Calculated properties

When I on S's site in 2H-WS2 (P63/mmc) is calculated with DFT-HSE06, the distance from the I atom to its nearest neighbour, W (charge 0) is 2.74 Å, the displacement of the I atom from the lattice site (charge 0) is 0.42 Å, the distance from the I atom to its nearest neighbour, W (charge -1) is 2.83 Å and the displacement of the I atom from the lattice site (charge -1) is 0.45 Å.
We ran CCSD(T)//ωB97X-D3(BJ) on dissociative ionization of gas-phase ZnH(CF$_{3}$) by electron impact to give Zn(CF$_{3}$)⁺ + H + 2e⁻ (remark: not checked against measurements) and found that its thermochemical threshold energy at 0 K is 11.62 eV.
We ran DFT-r2SCAN on Hf$_{0.5}$Zr$_{0.5}$O$_{2}$:Ho (6.25 cat%) in the monoclinic P21/c phase with compensating V_O on 1.56% of sites (fully relaxed, single Hf$_{15}$Zr$_{15}$Ho$_{2}$O$_{63}$ SQS) and found that its mean static permittivity (at fixed strain) is 18.5, its lowest principal static permittivity (at fixed strain) is 15.7, its middle principal static permittivity (at fixed strain) is 19.1 and its highest principal static permittivity (at fixed strain) is 20.7.
When gaseous c-C4F6 (name: hexafluorocyclobutene) is calculated with PBE0-D3(BJ)//ωB97X-D3(BJ) (remark: this method's mean absolute error is over its lab check's limit), the adiabatic electron affinity is 0.63 eV.
We ran HSE06 on r2SCAN+rVV10 geometries on polar orthorhombic (Pca21) ZrO2 with Nb on 3.12% of the cation sites and N on 1.56% of the anion sites (stress-free, one quasi-random Zr31NbO63N cell, lowest unconstrained path found for polarization reversal in 32 formula units) (remark: not checked against measurements; its saddle is one of uniform reversal) and found that its switching barrier is 37.4 meV per formula unit.
When the reaction CH3* → CH2* + H* (decomposition of an adsorbed fragment; the group's H moves to a surface C atom that is bonded to its site) at two bonded surface atoms (Si-CH3 and bare C) on otherwise H-covered (11$\bar{2}$0) surface of 4H-SiC (1.07 nm² supercell) is calculated with r2SCAN+rVV10, the H-C distance at the transition state (a bond that the reaction forms) is 1.43 Å, the C-H distance at the transition state (a bond that the reaction breaks) is 1.47 Å and the lower bound on the transition state's imaginary frequency is 2092 cm-1.
When molybdenum at an interstitial site in GaN (gallium nitride) is calculated with DFT-r2SCAN (remark: the spin is unsure; a lower state may be missing), the local moment on the Mo atom (charge +1, in its PAW sphere) is 0.80 μB.
When a Ga atom (neighbours O at 1.81, 1.85 and 1.91 Å; nearest metal In at 3.09 Å; 2.0 Å from the defect) with the most spin in its sphere at an O vacancy (charge +1; the missing O was bonded to 2 In and 1 Ga; nearest metals Ga at 2.0 Å, In at 2.3 Å, In at 2.7 Å, Zn at 3.6 Å and Ga at 3.8 Å) in amorphous In-Ga-Zn oxide (In:Ga:Zn = 10:1:1) is calculated with HSE06 on r2SCAN geometries (remark: not checked against measurements; a learned potential made the glass; this method's Ga and In couplings were 30 to 70% too small in two measured radicals; the isotropic part lacks core polarization; this form is never the stable one in HSE06), the isotropic ⁶⁹Ga hyperfine coupling is 1776 MHz, the principal ⁶⁹Ga hyperfine value (smallest in size) is 1712 MHz, the principal ⁶⁹Ga hyperfine value (middle in size) is 1715 MHz and the principal ⁶⁹Ga hyperfine value (largest in size) is 1903 MHz.
We ran r2SCAN on r2SCAN+rVV10 geometries on 2H-MoSe$_{2}$ (P63/mmc) doped on the Mo site to Re/(Re + Mo) = 12.5% (2.0×10²¹ cm⁻³) (layered bulk, periodic dopants (q = 0), undoped r2SCAN+rVV10 cell, w/o SOC) (remark: not checked against measurements) and found that its mean energy of the Re d level in the conduction band (above the valence band edge) is 1.21 eV, its bottom of the Re d level in the conduction band (above the valence band edge) is 0.790 eV, its top of the Re d level in the conduction band (above the valence band edge) is 1.39 eV, its filling of the Re d level in the conduction band is 22 % and its share on Re of the Re d level in the conduction band is 31 %.
We ran transition-state theory on rev-vdW-DF2//r2SCAN+rVV10 on the reaction Ru(tmm)(CO)3 → C7H5O3Ru* + H* (by C-H scission; Ru(tmm)(CO)3 = tricarbonyl(trimethylenemethane)ruthenium) on bare Mo(110) (1.12 nm² cell, gas at 10 Pa) (remark: this method missed its lab check on sticking probabilities; the adsorbed molecule has a nearly broken bond; with estimated vibrations) and found that its Arrhenius activation energy of the reaction from the adsorbed state (250 °C) is 0.43 eV and its log10 of the rate constant of the reaction from the adsorbed state in s⁻¹ (250 °C) is 9.2.
We ran r2SCAN+rVV10 on rev-vdW-DF2 geometries on an ordered monolayer of the thiol C2H6S (R-SH → RS* + ½ H2, R = ethyl) on bare Cu(111) substrate (remark: not checked against measurements; without the metal adatoms that real thiolates bind; a small difference, which magnifies errors) and found that its reaction energy per added molecule (on going from 3.64 to 4.55 per nm², negative if favourable) is -1.4 eV and its reaction energy per added molecule (on going from 4.55 to 5.21 per nm², negative if favourable) is -1.4 eV.
When manganese at an interstitial site in 2H-tungsten diselenide is calculated with DD-RSH-CAM (remark: a lower state may be missing; a further charge may be stable; this method missed its lab check), the highest stable charge is 2 e and the lowest stable charge is 0.00 e.
We ran r2SCAN+rVV10 on Ta(NMe2)5 adsorbed on β-Si3N4(0001) with 6.0 OH and 6.0 NH per nm² (intact molecule, surface coverage 0.67 nm^-2) (remark: the surface is metastable, as it has a lower form; at best metastable, as a reacted form is lower in r2SCAN+rVV10) and found that its shortest hydrogen bond (O-H···N, from the surface's H to the acceptor) is 1.58 Å, its largest change in Ta-N bond length on adsorption is 0.103 Å and its largest change in C-N bond length on adsorption is 0.024 Å.
When the elementary step *RuCl2(CO)3 + *SiH3 → *RuCl(CO)3 + *SiH3Cl on the Ru(0001) surface is calculated with harmonic transition-state theory on r2SCAN+rVV10//rev-vdW-DF2 (remark: the same calculation in rev-vdW-DF2 missed its lab check on barriers; only an estimate, as no saddle converged; a reactant or product has no intact minimum), the log10 of the forward rate constant in s⁻¹ (200 °C, per site at unit coverages) is 1.6, the log10 of the forward rate constant in s⁻¹ (300 °C, per site at unit coverages) is 3.4 and the log10 of the forward rate constant in s⁻¹ (400 °C, per site at unit coverages) is 4.7.
When the gas-phase reaction SiH3(nPr) → SiH2 + C3H8 is calculated with transition-state theory on CCSD(T)//PBE0-D3(BJ) (remark: not checked against measurements), the log10 of the high-pressure rate constant in s⁻¹ (200 °C) is -18.4, the log10 of the high-pressure rate constant in s⁻¹ (300 °C) is -12.8 and the log10 of the high-pressure rate constant in s⁻¹ (400 °C) is -8.8.
When Al on Ge's site in GeSi3 (P-4m2) (an ordered alloy) is calculated with r2SCAN with HSE06 band edges + a hydrogenic model with r2SCAN's band mass (remark: this method missed its lab check), the transition level above valence band (0/-1) is 0.03 eV and the transition level below conduction band (0/-1) is 0.90 eV.